Calculated properties

Formula & Symmetry & Functional & Remark & Hole eff. mass (directional harmonic avg.) [mₑ] \\
\hline
Cd3Hg2SeTe4 & R3m & r²SCAN & doubtful: the gap is so narrow that the bands may be inverted & 0.067 \\